Computed values

## ScW2C3 in P63/mmc
r2SCAN results
ω_log (r2SCAN): 25.6 meV
clean-limit London penetration depth (r2SCAN): 76 nm
clean-limit coherence length (r2SCAN): 25 nm
relative spread of the superconducting gap Δk across the Fermi surface in r2SCAN: 20 %
λ⟨ω²⟩ (r2SCAN): 1245 meV²

## ZrAsTe in P4/nmm
optB86b-vdW results
V/N: 23.3 A^3/atom